Simulation summary

[r2SCAN+rVV10] H2O on the bare ruthenium (0001) surface, molecular adsorption, coverage 0.99 nm⁻²: shortest bond from adsorbate O to surface Ru = 2.26 Å, largest change in O-H bond length on adsorption = 0.009 Å